Simulation summary

| compound | symmetry | functional | result |
|---|---|---|---|
| SrPtPoO6 | P312 | DFT (r2SCAN) | hole mass (in the ab plane) 2.6 m_e; hole mass (along c) 3.5 m_e |
| H3SI | R3m | r2SCAN+rVV10 | hole mass (in the ab plane) 1.2 m_e; hole mass (along c) 1.6 m_e |
| trigonal BaMg2N2 | P-3m1 | DFT (r2SCAN) | hole mass (in the ab plane) 1.4 m_e; hole mass (along c) 0.63 m_e |
| C6H7ClCoN2O3 | P21/c | r2SCAN+rVV10 | hole mass (along b) 29 m_e |
| triclinic La3Mo2O10 | P1 | r2SCAN+U | hole mass (at 25° from the normal to the ac plane) 4.1 m_e; hole mass (at 45° from a) 44 m_e |
| Na5NpO6 | C2/m | DFT (r2SCAN) | hole mass (at 7° from [10−1]) 2.7 m_e; hole mass (at 6° from [101]) 7.7 m_e; hole mass (along b) 8.1 m_e |
| tetragonal Tl2TiI2Br4 | I4/mmm | r2SCAN+rVV10 | hole mass (in the ab plane) 0.79 m_e; hole mass (along c) 0.75 m_e |
| CsRb2AlAs2 | Ibam | r2SCAN+rVV10 | hole mass (along a) 0.52 m_e; hole mass (along c) 0.78 m_e; hole mass (along b) 4.8 m_e |